Simulation summary

compound	symmetry	case	theory	remark	result
InRhF6	R-3	Ni substituting for Rh, 1 in 4	PBEsol+DMFT	-	maximum dynamically screened moment of a d shell in the paramagnetic state 1.892 μB; largest instantaneous d-electron local moment 1.919 μB
intermetallic FeRh4AuGa2	P4/mmm, #123	-	PBEsol+DMFT	-	maximum dynamically screened moment of a d shell in the paramagnetic state 2.866 μB; largest instantaneous d-electron local moment 3.029 μB
vanadium tin platinum selenide VSn2Pt2Se10	P-3m1, #164	-	PBEsol+DMFT	-	maximum dynamically screened moment of a d shell in the paramagnetic state 1.630 μB; largest instantaneous d-electron local moment 2.241 μB
Ta4Cr3C7	R3	-	PBEsol+DMFT	-	maximum dynamically screened moment of a d shell in the paramagnetic state 1.548 μB; largest instantaneous d-electron local moment 2.375 μB
CoNi2Al2	R-3m	(0001) surface, 9.7 Å film	PBEsol+DMFT	-	maximum dynamically screened moment of a d shell in the paramagnetic state 0.291 μB; largest instantaneous d-electron local moment 1.397 μB; ratio of the quasiparticle effective mass to the band mass 1.585
calcium manganese iridium germanide CaMnIrGe2	I-4m2, #119	-	PBEsol+DMFT	-	maximum dynamically screened moment of a d shell in the paramagnetic state 2.833 μB; largest instantaneous d-electron local moment 3.148 μB
zirconium ruthenium aluminum carbide Zr4RuAlC2	P-6m2, #187	-	PBEsol+DMFT	-	maximum dynamically screened moment of a d shell in the paramagnetic state 0.162 μB; largest instantaneous d-electron local moment 1.502 μB; ratio of the quasiparticle effective mass to the band mass 1.075
intermetallic Ni2Sn3	-	slab cut parallel to the (0001) plane, approximately 12 Å thick	PBEsol+DMFT	-	maximum dynamically screened moment of a d shell in the paramagnetic state 0.047 μB; largest instantaneous d-electron local moment 0.966 μB; ratio of the quasiparticle effective mass to the band mass 1.169
α-FeSi2	-	Co atom occupying a Si lattice site, on 1 of 16 sublattice sites	PBEsol+DMFT	-	maximum dynamically screened moment of a d shell in the paramagnetic state 0.483 μB; largest instantaneous d-electron local moment 1.583 μB
intermetallic Pd2NiAu	P4/mmm, #123	-	PBEsol+DMFT	-	maximum dynamically screened moment of a d shell in the paramagnetic state 0.856 μB; largest instantaneous d-electron local moment 1.066 μB
Y3Fe4B4C3	I4/mmm	F substituting for B (site 1 of 2), 12.5% F	PBEsol+DMFT	-	maximum dynamically screened moment of a d shell in the paramagnetic state 1.851 μB; largest instantaneous d-electron local moment 2.368 μB
intermetallic TiW2Al9	Fmmm, #69	-	PBEsol+DMFT	-	maximum dynamically screened moment of a d shell in the paramagnetic state 0.000 μB; largest instantaneous d-electron local moment 1.621 μB; ratio of the quasiparticle effective mass to the band mass 1.018
lanthanum copper manganese arsenide La2Cu9Mn3As7	P-6, #174	Ba atom occupying a La lattice site (18-fold site), on 1 of 4 sublattice sites	PBEsol+DMFT	not the ground state	maximum dynamically screened moment of a d shell in the paramagnetic state 3.705 μB; largest instantaneous d-electron local moment 3.817 μB
scandium molybdenum oxide ScMoO2	R-3m, #166	(11-20)-oriented surface, 6.0 Å thin film	PBEsol+DMFT	-	maximum dynamically screened moment of a d shell in the paramagnetic state 0.173 μB; largest instantaneous d-electron local moment 1.792 μB
hafnium titanium chromium nitride Hf2Ti2CrN4	Cm, #8	-	PBEsol+DMFT	-	maximum dynamically screened moment of a d shell in the paramagnetic state 1.131 μB; largest instantaneous d-electron local moment 2.262 μB; ratio of the quasiparticle effective mass to the band mass 1.936
Ti2Ag	I4/mmm	Cd substituting for Ti, 10% Cd	PBEsol+DMFT	-	maximum dynamically screened moment of a d shell in the paramagnetic state 0.178 μB; largest instantaneous d-electron local moment 1.701 μB
LiCrS2	C2/m	-	PBEsol+DMFT	-	maximum dynamically screened moment of a d shell in the paramagnetic state 3.021 μB; largest instantaneous d-electron local moment 3.240 μB
yttrium manganese sulfide Y3Mn3S8	R-3m, #166	Fe atom occupying a Mn lattice site (4-fold site), on 1 of 6 sublattice sites	PBEsol+DMFT	not the ground state	maximum dynamically screened moment of a d shell in the paramagnetic state 4.463 μB; largest instantaneous d-electron local moment 4.515 μB
intermetallic FeCoZn	I4mm, #107	-	PBEsol+DMFT	-	maximum dynamically screened moment of a d shell in the paramagnetic state 2.141 μB; largest instantaneous d-electron local moment 2.482 μB
MnNi2	I41/amd	(001) surface, 5.4 Å film	PBEsol+DMFT	-	maximum dynamically screened moment of a d shell in the paramagnetic state 3.780 μB; largest instantaneous d-electron local moment 3.885 μB
manganese gallium germanide MnGaGe	I4/mmm, #139	(001)-oriented surface, 11.5 Å thin film	PBEsol+DMFT	-	maximum dynamically screened moment of a d shell in the paramagnetic state 2.169 μB; largest instantaneous d-electron local moment 2.745 μB
iron copper oxide FeCu3O6	Cmmm, #65	N atom occupying an O lattice site (4-fold site), on 1 of 18 sublattice sites	PBEsol+DMFT	not the ground state	maximum dynamically screened moment of a d shell in the paramagnetic state 3.917 μB; largest instantaneous d-electron local moment 4.025 μB
Cu2GePdSe4	I-42m, #121	Cl atom occupying a Se lattice site, on 1 of 16 sublattice sites	PBEsol+DMFT	-	maximum dynamically screened moment of a d shell in the paramagnetic state 0.156 μB; largest instantaneous d-electron local moment 0.839 μB
ordered CoGa0.8Al0.2(101) surface	P4/mmm, #123	5.6 Å thin film	PBEsol+DMFT	-	maximum dynamically screened moment of a d shell in the paramagnetic state 1.051 μB; largest instantaneous d-electron local moment 1.622 μB; ratio of the quasiparticle effective mass to the band mass 2.477
zirconium cobalt phosphide ZrCo2P2	P-3m1, #164	(11-20)-oriented surface, 5.4 Å thin film	PBEsol+DMFT	-	maximum dynamically screened moment of a d shell in the paramagnetic state 0.388 μB; largest instantaneous d-electron local moment 1.435 μB; ratio of the quasiparticle effective mass to the band mass 1.418
Cl2IV	Cmcm, #63	-	PBEsol+DMFT	-	maximum dynamically screened moment of a d shell in the paramagnetic state 2.015 μB; largest instantaneous d-electron local moment 2.335 μB
intermetallic Ba2MgPd4In3	C222, #21	-	PBEsol+DMFT	-	maximum dynamically screened moment of a d shell in the paramagnetic state 0.009 μB; largest instantaneous d-electron local moment 0.598 μB
intermetallic Ti3Ag4	I4/mmm, #139	-	PBEsol+DMFT	-	maximum dynamically screened moment of a d shell in the paramagnetic state 0.653 μB; largest instantaneous d-electron local moment 1.791 μB; ratio of the quasiparticle effective mass to the band mass 1.560
Pt5NiCu4	P4/mmm	(110) surface, 3.8 Å film	PBEsol+DMFT	-	maximum dynamically screened moment of a d shell in the paramagnetic state 0.671 μB; largest instantaneous d-electron local moment 1.072 μB; ratio of the quasiparticle effective mass to the band mass 1.379
intermetallic V2Pt9Au	P4/mmm, #123	Ni atom occupying a Pt lattice site (site 4 of 4), on 1 of 18 sublattice sites	PBEsol+DMFT	-	maximum dynamically screened moment of a d shell in the paramagnetic state 0.728 μB; largest instantaneous d-electron local moment 1.966 μB
WB	-	(100) film, about 10 Å thick, with V for the outermost W	PBEsol+DMFT	-	maximum dynamically screened moment of a d shell in the paramagnetic state 0.624 μB; largest instantaneous d-electron local moment 1.981 μB; ratio of the quasiparticle effective mass to the band mass 1.389
ruthenium aluminum silicide Ru2AlSi	P4/mmm, #123	Fe atom occupying a Ru lattice site, on 1 of 16 sublattice sites	PBEsol+DMFT	-	maximum dynamically screened moment of a d shell in the paramagnetic state 0.376 μB; largest instantaneous d-electron local moment 1.645 μB